RuLiO3 (Pmmm, No. 47) was studied in r2SCAN+rVV10, where its formation energy equals -1.26 eV per atom.
CsCdBiCl6 (P312, No. 149) was studied in PET-OMAD-S (machine-learned potential), where its formation energy equals -1.32 eV per atom.
Within PBEsol, In4BSb5 (R3m, No. 160) is found to have an elastic constant C33 of 98.73 GPa, an elastic constant C44 of 20.05 GPa, a Poisson's ratio (Hill average) of 0.311, a Vickers hardness (empirical estimate) of 3.090 GPa, a longitudinal speed of sound in a polycrystal of 3.604 km/s and a transverse speed of sound in a polycrystal of 1.889 km/s.
GaAl5PAs5 (P3m1) (+2.4% biaxial strain in the (0001) plane) was studied in r²SCAN, where its strain normal to the (0001) plane equals -0.946 %.
Within r²SCAN, ScBiSbInO6 (R3, No. 146) (under 2 GPa) is found to have a lattice constant a of 5.824 Å, a lattice constant c of 14.60 Å, a density of 6.812 g/cm³, a mean distance to the nearest neighbour of 2.052 Å, a shortest distance from In to its first shell of neighbours of 2.111 Å and a longest distance from In to its first shell of neighbours of 2.228 Å.
Within MACE-MPA-0 (machine-learned potential), CaMgAu2Ga (I-4m2, No. 119) is found to have a bulk modulus of 57 GPa.
Within PET-OMat-S (machine-learned potential), Y2Pt2In (Immm, No. 71) is found to have a shear modulus (Hill average) of 32.65 GPa, a Young's modulus (Hill average) of 88.53 GPa, a Poisson's ratio (Hill average) of 0.356, a longitudinal speed of sound in a polycrystal of 3.792 km/s, a transverse speed of sound in a polycrystal of 1.793 km/s and an elastic Debye temperature of 213.3 K.
Pd3In2Ge (P6/mmm, No. 191) was studied in MACE-MPA-0 (machine-learned potential), where its formation energy equals -0.35 eV per atom.